PtPd₂Au intermetallic (R3̄m) was studied in PET-OMAD-S (machine-learned potential), where its formation energy per atom equals -0.04 eV/atom.
Within r2SCAN+rVV10, the (0001) surface of CrPt3 (P63/mmc) (6.7 Å film) is found to have a surface energy γ of 2.11 J/m^2.
Sc₃Pd₇ intermetallic (C2/m) was studied in r2SCAN, where its minimum interatomic distance equals 2.674 angstrom.
Zn on the Mn site in MnFe₂Si (manganese iron silicide) (Fm3̄m) (25% Zn) was studied in LDA, where its mean density of states in a window of roughly ±0.4 eV centred on E_F equals 0.747 states/eV per atom, its spin polarization around the Fermi energy equals 58.15 %, its M_tot per cell equals 7.013 μ_B and its maximum atom-resolved spin moment equals 2.089 μ_B.
Within HSE03, the (110) surface plane of Mg₃La₄Co₂ intermetallic (P2/m) (13.2 Å film) is found to have a computed E_g of 0.00 eV.
The (110) surface plane of MoPt₂Ag intermetallic (P4/mmm) (7.9 Å film) was studied in HISS+SOC (remark: doubtful: it includes the strain energy of another functional's geometry), where its surface energy γ equals 2.23 J/m^2.
Within PBEsol, CoPt2Cu (R-3m) is found to have a v_L (polycrystal) of 4.823 km/s, a v_t (polycrystal) of 2.504 km/s and a Debye temperature from elastic constants of 352.6 K.
Cd substituting for In (next to 12 Cu, 1 In and 3 Mg) in MgCu8In3 (Cm) (1 in 9) was studied in HSE06, where its mean density of states in a window of roughly ±0.4 eV centred on E_F equals 0.307 states/eV per atom.
Si on the C site (site 1 of 2) in Hf₈C₄N (R3̄m) (1 in 8) was studied in HSE06 (remark: doubtful: it includes the strain energy of another functional's geometry), where its ΔE_sub equals 2.63 eV.
A neutral Sc interstitial in ScPd₅S (scandium palladium sulfide) (P4/mmm) (28-atom cell, from the pure elements) was studied in MS-B86bl (remark: doubtful: it includes the strain energy of another functional's geometry), where its formation enthalpy equals -0.22 eV.
Within PBEsol, the (112̄0) surface plane of YCuSe₂ (yttrium copper selenide) (P3m1) (6.1 Å film) is found to have an EA of 3.67 eV.
Within PBEsol, ReAgKBrCl₅ (P1) is found to have a formation energy per atom of -0.90 eV/atom.
Within PBEsol, a (100) slab of CdRb₂F₂Cl₂ (about 9 Å thick (on the ordered crystal's own axes), with Hg for the outermost Cd) is found to have an avg. NN distance r_NN of 2.462 angstrom, a distance between the outermost atomic planes of 7.420 angstrom and a shortest interatomic distance between a substituted site and the remainder of the film of 2.354 angstrom.
Within PET-OMat-S (machine-learned potential), Nb₅Ni intermetallic (Cmmm) is found to have a bulk elastic modulus of 178 GPa.
Within N12, the (100) surface plane of MgY₄In₃ intermetallic (I4/mmm) (10.5 Å film) (remark: doubtful: it includes the strain energy of another functional's geometry) is found to have a surface energy γ of 1.11 J/m^2.
Within r2SCAN, Sn on the Ta site in TaCu₃Zn₂ intermetallic (P4/mmm) (1 in 4) is found to have a mean density of states in a window of roughly ±0.4 eV centred on E_F of 0.341 states/eV per atom.
The (010) surface of AgF2 (Pbcn) (5.3 Å film) was studied in AM05 (remark: doubtful: it includes the strain energy of another functional's geometry), where its surface energy γ equals 0.63 J/m^2.
Within HSE06, the (101̄0) surface plane of ScNi₂Sb (scandium nickel antimonide) (P6₃/mmc) (3.6 Å film) is found to have a work function of 3.23 eV.
Within HSE06+D3(BJ), 1T-VSe₂ is found to have a maximum atom-resolved spin moment of 1.502 μ_B.
BeZn8Te9 (Cm) (middle pair) was studied in HSE06, where its computed width of the largest electronic gap close to E_F equals 2.399 eV, its computed E_gap (HOMO-LUMO) equals 2.399 eV and its defect–defect interaction energy (negative if attractive) equals -0.056 eV.
Nb₄CoPtAl₆ intermetallic (P3̄m1) was studied in MACE-MPA-0 (machine-learned potential), where its v_t (polycrystal) equals 3.561 km/s and its Debye temperature from elastic constants equals 473.0 K.
Zr on the Ti site in Ti₂InN (titanium indium nitride) (P6₃/mmc) (1 in 16) was studied in r2SCAN, where its length of lattice vector a equals 3.086 angstrom, its lattice constant c equals 14.09 angstrom, its doped-site bond distance d_avg, averaged over the 3 nearest neighbours equals 2.219 angstrom and its atomic volume change ΔΩ/Ω_0 equals 1.517 %.
Within PBEsol, the (100) surface plane of Sr₂ZnSb₂ (strontium zinc antimonide) (Cmc2₁) (6.9 Å film) is found to have an ionization energy of 3.83 eV.
Within r2SCAN, Y₂C (yttrium carbide) (Fd3̄m) is found to have a formation energy per atom of -0.46 eV/atom.